Simulation summary

Task: estimate the DFT (LDA) result for In4AlGaSe3S3 (Cm) (remark: doubtful).
Answer: average electron effective mass 0.24 mₑ

Q: What does DFT-PBEsol give for MnNiB2P2 (#6)?
A: The atomic volume is 10.6 A^3/atom.